polar o-ZrO2 co-doped on the cation sublattice with In (6.25%) and Ta (6.25%), stress-free, one quasi-random Zr28In2Ta2O64 cell | PBEsol (remark: not checked against measurements) | Hill bulk modulus: 200 GPa | Hill shear modulus: 100 GPa
clean TiN(100), surface Ti atom (bonded to 5 N, and to N of the adsorbate; 0.1 Å below the adsorbate-free surface's top heavy atom; one of 2 alike) beside intact adsorbed SiMe2(NMe2)2, coverage 0.86 per nm² | PBEsol ΔSCF on r²SCAN+rVV10 geometries (remark: its lab check passed, but had no case like this; the hole is probably overscreened in this small cell) | core-level Ti 2p3/2 binding-energy shift (relative to the substrate's own line): 0.13 eV
Si dangling bond back-bonded to two O atoms and one Si atom near the SiO2/Si0.75Ge0.25(110) interface (Si0.75Ge0.25 strained to Si), 1.4 Å into the amorphous SiO2 from interface 1, total charge 0, reaction: Si• + NH3 → Si-NH2 + H | RPBE (remark: one path at one site in one model; the released atom ends up bonded, not free; an end point may not be fully relaxed; more than one step, with one saddle converged; not checked against measurements) | energy of the transition state relative to the neutral dangling bond alone and NH3 in the gas: 1.22 eV
gaseous PH2(NHMe), name: (methylamino)phosphine | ωB97M-V//ωB97X-D3(BJ) | N 2p share of the orbital emptied by vertical ionization: 71 % | H 1s share of the orbital emptied by vertical ionization: 21 % | root-mean-square radius of the orbital emptied by vertical ionization: 1.5 Å
bare Cu(111) versus methylated amorphous SiO2 (a model of SiOCH), with 2.8 Si-CH3 and 1.4 OH per nm², initial uptake of (diisopropylamino)silane after the inhibitor aniline (100 Pa; a layer with a one-molecule gap in each cell wherever it stays), precursor at 10 Pa | transition-state theory on rev-vdW-DF2//r²SCAN+rVV10 (no better than guessing on published processes) (remark: this method missed its lab check on sticking probabilities; first steps on ideal surfaces, not a film's selectivity; one patch of a glass that a learned potential made; the slab may have a lower form; this approach missed its lab check on selectivity; uptake on Cu(111) is rough; uptake on SiOCH is rough) | log10 of the uptake rate on Cu(111) over that on SiOCH (150 °C): 3.7 | log10 of the uptake rate on Cu(111) over that on SiOCH (250 °C): 4.3 | log10 of the uptake rate on Cu(111) over that on SiOCH (350 °C): 4.7
breaking of the Sc-O bond in a cluster model of Sc2O3, Sc(OH)F(H2O)-OSc(OH)2(H2O), on reaction with HF in the aqueous phase, 3 further explicit waters, etchant at 1 mol/L, a path on which the metal first binds the new group | LC-ωPBE-D3(BJ)/SMD//B3LYP-D4 (remark: this method missed its lab check; the metal has fewer neighbors than in many solids, so may react far more easily than its film; the metal may hold too few waters; ωB97M-V's barriers on metals are below measured ones; forms with a further bridge, which can be much lower, were left out) | Gibbs energy barrier at 25 °C (largest rise from the reactants or any minimum reached first): 46.6 kJ/mol | log10 of the Eyring rate per bond in s⁻¹ (25 °C, 1 mol/L of etchant): 4.6
the aqueous half-reaction [VO(H2O)5]²⁺ + H⁺ + e⁻ ⇌ [V(OH)(H2O)5]²⁺ | PBE0-D3(BJ)/SMD//B3LYP-D4 with no outer waters (remark: the same calculation in ωB97M-V/SMD missed its lab check; the method's mean absolute error on like measurements is 0.38 V) | standard reduction potential vs SHE: 0.61 V
a-InGaZnO4 at a low density of 4.75 g/cm³, In atom (neighbours O at 2.04, 2.10, 2.14, 2.16 and 2.20 Å; nearest metal In at 3.15 Å; 4.57 Å from the defect) at an O vacancy holding two H (charge +1; as H2; the missing O was bonded to 2 In, 1 Ga and 1 Zn; nearest metals Zn at 2.2 Å, Ga at 2.3 Å, In at 2.6 Å, In at 2.6 Å and Ga at 3.2 Å) | HSE06 on r²SCAN geometries (remark: not checked against measurements; a learned potential made the glass; this method's Ga and In couplings were 30 to 70% too small in two measured radicals; the isotropic part lacks core polarization; this form is never the stable one in HSE06) | isotropic ¹¹⁵In hyperfine coupling: 33.8 MHz | principal ¹¹⁵In hyperfine value (smallest in size): 32.3 MHz | principal ¹¹⁵In hyperfine value (middle in size): 32.4 MHz | principal ¹¹⁵In hyperfine value (largest in size): 36.6 MHz
single gas-phase pair of neutral Rh and Os atoms, lowest electronic state found, classical scattering by the repulsive part of the potential, Rh striking Os at rest, by laboratory energy | scalar-relativistic r²SCAN (remark: not checked against measurements) | nuclear stopping cross section (at 154 eV): 338 eV Å² | nuclear stopping cross section (at 462 eV): 696 eV Å² | nuclear stopping cross section (at 1541 eV): 1400 eV Å² | nuclear stopping cross section (at 4623 eV): 2380 eV Å²
bare W(110) surface, reaction [C2H5S]* + Hf(NMe2)4 → NMe2* + [C2H5S]Hf(NMe2)3 (Hf(NMe2)4 = tetrakis(dimethylamido)hafnium) at a full inhibitor layer of ethanethiol (bound by EtSH → C2H5S* + ½ H2; 6.1 per nm²), less one molecule per cell,, 1.48 nm² cell | optB88-vdW//r²SCAN+rVV10 (remark: not checked against measurements; from a constrained structure, not a true saddle) | transition-state energy (relative to the separated reactants): 1.09 eV | activation barrier (from the adsorbed state): 1.81 eV
dissociative attachment process e + TaCl5(CO) → Cl + TaCl4(CO)⁻ in the gas phase | r²SCAN-D4//ωB97X-D3(BJ) (remark: not checked against measurements) | thermochemical threshold energy at 0 K: 0.71 eV
HfO2 in the tetragonal P42/nmc structure with Mg replacing 3.12% of the cations, charge-balanced by vacancies on 1.56% of the O sites, clamped to the polar phase's (001) plane at +1% biaxial strain, in its own lowest orientation, one quasi-random Hf31MgO63 cell | PBEsol (remark: not checked against measurements; the tetragonal cell is distorted, and is tetragonal only on average) | mean optical permittivity: 5.03
AlN [P6_3mc, No. 186], (0001) I1 intrinsic stacking fault, under 2% tensile biaxial strain in the plane | HSE06 on r²SCAN geometries (remark: not checked against measurements) | fault energy: 153 mJ/m²
gaseous HfCl4(NH3), name: amminetetrachlorohafnium | ωB97M-V//ωB97X-D3(BJ) (remark: not checked against measurements) | vertical ionization energy: 11.11 eV | adiabatic ionization energy: 10.04 eV | vertical electron affinity: 0.29 eV | adiabatic electron affinity: 0.79 eV | anion vertical detachment energy: 1.65 eV
Si–O bond cleavage in Si(OH)3-OSi(OH)3 (SiO2 cluster model) by acetic acid in aqueous solution, 3 further explicit waters, etchant at 1 mol/L, associative path | B3LYP-D4/C-PCM (remark: this method missed its lab check) | Gibbs energy rise at 25 °C (between the two points that set ωB97M-V's barrier): 70.6 kJ/mol
AlNi [Pm-3m, No. 221], random distribution of interstitial hydrogen, 6.1 per 100 lattice sites | PBEsol | shortest distance from H to the nearest H: 2.34 Å | shortest distance from H to the nearest Al: 1.90 Å | shortest distance from H to the nearest Ni: 1.52 Å | shortest distance from Al to the nearest Al: 2.77 Å | shortest distance from Al to the nearest Ni: 2.39 Å | shortest distance from Ni to the nearest Ni: 2.56 Å
gas-phase reaction InCl3(AsH3) → InCl3 + AsH3 | PBE0-D3(BJ) | In-As distance to the leaving ligand in the reactant: 2.798 Å | total Wiberg-Mayer bond order to the leaving ligand: 0.47 | relaxed force constant of the bond that breaks: 48 N/m | Bader charge on the leaving ligand in the reactant: 0.19 e | electronic dissociation energy to unrelaxed fragments: 86 kJ/mol
polar Pca2₁ phase of HfO2 with 12.5 cat.% Er and compensating vacancies on 3.12% of O sites, stress-free, one quasi-random Hf28Er4O62 cell, uniform polarization reversal with the polar and spacer layers swapping roles | r²SCAN+rVV10 (remark: this method missed its lab check; real films switch at far lower fields) | intrinsic coercive field from the path's steepest slope (forward): 9.3 MV/cm | intrinsic coercive field from the path's steepest slope (backward): 4.0 MV/cm
defective WZ Al0.75Sc0.25N ([V_cation] = 2.08% of cation sites, [V_N] = 2.08% of N sites, mutually compensating), stress-free, one quasi-random Al35Sc12N47 cell | r²SCAN+rVV10 | mean Born effective charge of Al (perpendicular to c): 2.60 e | mean Born effective charge of Al (along c): 2.71 e | mean Born effective charge of Sc (perpendicular to c): 2.95 e | mean Born effective charge of Sc (along c): 3.36 e | mean Born effective charge of N (perpendicular to c): -2.69 e | mean Born effective charge of N (along c): -2.87 e
Si(111), with one H on each top Si atom, etch step (*Si)SiCl3 + Cl(g) → *Si• + SiCl4(g) (Cl• breaking the last Si-Si back bond), 1.15 nm² cell | RPBE//r²SCAN+rVV10 (remark: not checked against measurements) | desorption energy of the gaseous product: -0.21 eV
zinc-blende Si0.5Ge0.5, pair made of a H interstitial defect and an O interstitial defect, an ordered alloy, charge 0, spin 1/2, about Cs symmetry, nucleus: Si with 4 Ge at 2.38 to 2.40 Å, 2.38 Å from the atom with the most spin | r²SCAN on HSE06 geometries (remark: this charge is never the stable one) | net spin on the atom (in its Voronoi cell): 0.052 electrons
gas-phase dissociative ionization e⁻ + Al(EtCp)Me2 → AlMe2 + EtCp⁺ + 2 e⁻ | ωB97M-V//ωB97X-D3(BJ) (remark: not checked against measurements; a ground state's spin is unsure) | thermochemical threshold energy at 0 K: 11.41 eV
F_O defect in a-In-Ga-Zn-O with a cation ratio of In:Ga:Zn = 4:2:3, at an O site originally bonded to Zn at 2.08 Å, In at 2.11 Å, In at 2.18 Å, In at 2.21 Å, Fermi level at the conduction band minimum, against ½F2 and ½O2 | r²SCAN (remark: a learned potential made the glass; not checked against measurements; one site in one model; in a larger cell the conduction band may take its electrons) | formation energy (charge -1): 0.85 eV
a-Al2O3 with an OH site density of 7.2 sites/nm², dicarbonyl(cyclopentadienyl)cobalt adsorbed, 1.11 nm² cell | transition-state theory on ωB97M-V//r²SCAN+rVV10 (remark: not checked against measurements; includes a surface proton's move; one patch of a glass that a learned potential made; the slab has a lower form) | Arrhenius activation energy of molecular desorption (250 °C): 0.77 eV | log10 of the rate constant of molecular desorption in s⁻¹ (150 °C): 8.8 | log10 of the rate constant of molecular desorption in s⁻¹ (250 °C): 10.6 | log10 of the rate constant of molecular desorption in s⁻¹ (350 °C): 11.8 | log10 of the rate constant of molecular desorption in s⁻¹ (450 °C): 12.6